DFT results

Within GLLB-SC, YSc₂GaN₄ (Cm, #8) is found to have a CBM effective mass of 0.40 m0.

SnPbO₂ (Cmc2₁, #36) (ε_biax = +3% in the (001) plane) was studied in vdW-DF-C09, where its CBM effective mass equals 0.23 m0.

BaMg₂P₂ (P3̄m1, #164) was studied in WC, where its CBM effective mass equals 0.38 m0.

HfSi₂N₄ (R3m, #160) was studied in LDA, where its CBM effective mass equals 0.33 m0.

AlTaO₄ (P4̄m2, #115) was studied in PBE (remark: doubtful), where its CBM effective mass equals 0.83 m0.

Mn₂P₂O₇ (P2₁/c, #14) (ε_biax = -0.8% in the (001) plane) was studied in LDA (remark: not the ground state), where its CBM effective mass equals 2.90 m0.

HfWO5 (C2) (+3.6% biaxial strain in the (100) plane) was studied in SCAN, where its CBM effective mass equals 2.25 m0.

Al2AsSb (P-4m2) was studied in LDA (remark: doubtful), where its CBM effective mass equals 0.39 m0.

Within PBE, NaLiAl₂S₄ (C222₁, #20) is found to have a CBM effective mass of 0.36 m0.

Within r2SCAN+D4, cristobalite-type BPO4 (I-4) (+0.5% uniaxial strain along [100]) is found to have a CBM effective mass of 0.56 m0.

MgSnZn₂O₄ (P4̄2m, #111) (under uniaxial strain of +1.6% in the [001] direction) was studied in PBE (remark: doubtful), where its CBM effective mass equals 0.53 m0.

MgAl₂HfO₆ (P4/mmm, #123) was studied in r²SCAN (remark: doubtful), where its CBM effective mass equals 0.70 m0.

Hf₂GeSiO₈ (C2/m, #12) was studied in r²SCAN, where its CBM effective mass equals 0.43 m0.

Within r²SCAN, ZrSnGeSi₃N₈ (R3m, #160) (under uniaxial strain of -1.2% in the [0001] direction) is found to have a CBM effective mass of 0.25 m0.

Within PBE, TiSi₂C₃ (P3m1, #156) (under uniaxial strain of +3% in the [0001] direction) (remark: doubtful: the k-points may have missed a band edge, or a crossing of bands) is found to have a CBM effective mass of 1.17 m0.

KInTe₂ (I4/mcm, #140) (+4.5% biaxial strain parallel to (110), zero out-of-plane strain) was studied in PBE, where its CBM effective mass equals 0.37 m0.

CdAlInTe4 (I-4) was studied in PBE, where its CBM effective mass equals 0.15 m0.

Within PBE, monoclinic ZnWO₄ (ε_biax = +1% in the (001) plane) is found to have a CBM effective mass of 1.22 m0.

SnSi₅Ge₆ (C2, #5) (+3% [010] uniaxial strain, lateral dimensions fixed) was studied in PBE (remark: doubtful: the gap is so narrow that the bands may be inverted), where its CBM effective mass equals 0.13 m0.

Within optB86b-vdW, HfSiC₂ (P6₃mc, #186) is found to have a CBM effective mass of 0.51 m0.

W₂Mo₂S₇Se (Pm, #6) (under uniaxial strain of -1% in the [010] direction) was studied in GFN1-xTB (tight binding), where its CBM effective mass equals 0.82 m0.

Within r²SCAN, KNiPS₄ (P4₂/mnm, #136) (ε_biax = +1% in the (001) plane) is found to have a CBM effective mass of 1.11 m0.

A two-dimensional (2D) nanosheet of CaH₂O₂ was studied in r²SCAN, where its CBM effective mass equals 0.76 m0.

Within rSCAN, In₂GaScN₄ (Pm, #6) (with the lattice vectors of In₂GaAlN₄) is found to have a CBM effective mass of 0.22 m0.